{"formula": "H_i at the Si3N4/Al0.25Ga0.75N interface for both polarities of Al0.25Ga0.75N", "case": "2.0 Å into the amorphous Si3N4 from interface 2, the N face, (000-1), of Al0.25Ga0.75N against Si3N4, bonded to 1 N at charge +1, bonded to 1 N at charge -1", "xc": "DFT-HSE06", "remark": "one site in one model; includes a wider rearrangement of the stack; the defect moves or rebonds away from this site; the H stays a proton, with its electrons on the stack's own atoms; not converged with the cell's size; this method missed its lab check", "E_t − E_v (+1/-1), Al0.25Ga0.75N [eV]": 2.47, "trap level (+1/-1) below E_C of Al0.25Ga0.75N [eV]": 1.25, "(+1/-1) charge transition level above the a-Si3N4 VBM [eV]": 1.90, "conduction band minimum of amorphous Si3N4 minus the (+1/-1) charge transition level [eV]": 2.55}
{"formula": "an N vacancy near the interface of Al2O3 on Al0.25Ga0.75N(0001)", "case": "1.5 Å into the Al0.25Ga0.75N from interface 1, the Ga face, (0001), of Al0.25Ga0.75N against Al2O3", "xc": "DFT-r2SCAN", "remark": "one site in one model; one charge is only metastable; the same calculation in HSE06 missed its lab check", "E_t − E_v (-1/-2), Al0.25Ga0.75N [eV]": 3.61, "E_t − E_v (-2/-3), Al0.25Ga0.75N [eV]": 3.71}
{"formula": "N replacing O near the interface of SiO2 on the polar Al0.25Ga0.75N surfaces", "case": "1.2 Å into the amorphous SiO2 from interface 2, the N face, (000-1), of Al0.25Ga0.75N against SiO2, at a site bonded to 2 Si", "xc": "HISS", "remark": "one site in one model; includes a wider rearrangement of the stack; not converged with the cell's size; the same calculation in HSE06 missed its lab check", "E_t − E_v (+2/+1), Al0.25Ga0.75N [eV]": 0.87, "E_t − E_v (+1/-1), Al0.25Ga0.75N [eV]": 2.71}